First-principles data

When MoRuGe2 [P2_1, #4] is calculated with DFT (PBEsol), the density of states N(E) averaged over approximately E_F ± 0.2 eV is 0.653 states/eV per atom.
We ran DFT (PBEsol) on the (11-20) surface of Li2TaNbO6 [R-3, #148] (d_slab = 7.7 Å) and found that its mean distance to the closest neighbouring atom is 1.921 Å, its distance between the top and bottom atomic planes of the slab is 7.328 Å and its shortest interatomic distance is 1.771 Å.
We ran DFT (PBEsol) on a neutral vacant N site in ScInN2 [R-3m, #166] (biaxially strained by -2% in the (0001) plane ({111} in cubic notation), cell of 28 atoms, elemental reference states) and found that its formation energy E_f is 2.88 eV.
When Pb incorporated on the Sc sublattice (site 2 of 2) in scandium sesquisulfide [Fddd, #70] (sublattice concentration 1/16) is calculated with HSEsol (remark: doubtful), the total magnetic moment per cell is 0.000 μ_B and the largest atomic spin magnetic moment is 0.000 μ_B.
We ran PET-OMat-S+D3(BJ) (machine-learned potential) on In3GaTe2Se2 [Cm] and found that its minimum optical phonon frequency ω_min at the Γ point (imaginary modes negative) is 36.54 1/cm.
When HgAl2Se4 [C2, #5] is calculated with HSE06@PBE, the calculated bandgap energy is 2.41 eV.
When the (100) surface of NiAg2Cu3 [C2/m, #12] (d_slab = 4.0 Å) is calculated with DFT (PBEsol) (remark: doubtful), the work function is 4.55 eV.
We ran PET-OMat-S (machine-learned potential) on IrNiGaBi [Pmn2_1, #31] (remark: without LO-TO splitting) and found that its highest-frequency Γ mode without LO–TO splitting is 236 1/cm.
We ran vdW-DF2 on In2Hf2O7 [C2/m, #12] and found that its formation energy is -2.73 eV/atom.
We ran DFT (PBEsol) on a neutral Co vacancy in layered LiCoO2 [R-3m] (28-atom cell) and found that its calculated largest energy gap near the Fermi level is 0.548 eV and its calculated highest occupied to lowest unoccupied eigenvalue gap is 0.229 eV.
We ran HSE06 hybrid DFT on a neutral vacant Ti site (site 2 of 2) in Ti2N2ClBr [R3m, #160] (24-atom host supercell) (remark: doubtful) and found that its calculated largest energy gap near the Fermi level is 0.342 eV.
We ran DFT (PBEsol) on the (110) surface of NaCl-type barium telluride (d_slab = 4.9 Å) and found that its IP is 4.44 eV. As measured, BaTe (cubic, Fm-3m) has an ionisation energy of 4.8 eV (298 K, photoelectric threshold).
When the (100) surface of RuRh5 [C2/m, #12] (d_slab = 22.7 Å) is calculated with DFT (PBEsol), the density of states N(E) averaged over approximately E_F ± 0.2 eV is 1.173 states/eV per atom.
We ran DFT (PBEsol) on CsKPO3F [Pnma, #62] and found that its volume is 18.1 Å3/atom.
We ran DFT (PBE) on a (100)-oriented film of nickel germanide (ca. 8 Å thick, outermost germanium exchanged for aluminum) (remark: doubtful) and found that its density of states N(E) averaged over approximately E_F ± 0.2 eV is 0.577 states/eV per atom.
When KNaCu2Mo2N4 [P-42m, #111] is calculated with PBE+D2, the calculated bandgap energy is 0.00 eV.